Computed values

KTl2V3F12 (R-3m); r²SCAN+U; site-projected magnetic moment of V 1.51 Bohr magnetons
Rb2NpO2F4 (C2/m); DFT-r2SCAN; site-projected magnetic moment of Np 0.80 Bohr magnetons; site-projected magnetic moment of O -0.03 Bohr magnetons
K3CeF8 (Pm-3m); DFT-r2SCAN; site-projected magnetic moment of Ce -0.04 Bohr magnetons; site-projected magnetic moment of F 0.13 Bohr magnetons
LaSr7 (Fm-3m, No. 225); DFT-r2SCAN; site-projected magnetic moment of La 1.16 Bohr magnetons
Fe5MnTa6 (Immm, No. 71); DFT-r2SCAN; site-projected magnetic moment of Mn 0.12 Bohr magnetons
CuPt2Fe (Pmmm, No. 47); DFT-r2SCAN; site-projected magnetic moment of Fe 3.42 Bohr magnetons; site-projected magnetic moment of Pt 0.33 Bohr magnetons; site-projected magnetic moment of Cu 0.06 Bohr magnetons
TcBa2F8 (C2/m, No. 12); DFT-r2SCAN; site-projected magnetic moment of Tc 1.70 Bohr magnetons
AmAgBaS3 (C2/m, No. 12); r²SCAN+rVV10; site-projected magnetic moment of Am 5.89 Bohr magnetons
Ni10ScCa (Pmmm, No. 47); DFT-r2SCAN; site-projected magnetic moment of Ca -0.05 Bohr magnetons; site-projected magnetic moment of Sc -0.12 Bohr magnetons
PuLiF6 (R-3, No. 148); r²SCAN+U; site-projected magnetic moment of Pu 2.68 Bohr magnetons
MnVSrP2 (I-4m2, No. 119); DFT-r2SCAN; site-projected magnetic moment of V -1.44 Bohr magnetons; site-projected magnetic moment of Mn 3.47 Bohr magnetons; site-projected magnetic moment of P 0.04 Bohr magnetons
RhNi2S4 (Imma, No. 74); DFT-r2SCAN; site-projected magnetic moment of Rh 0.05 Bohr magnetons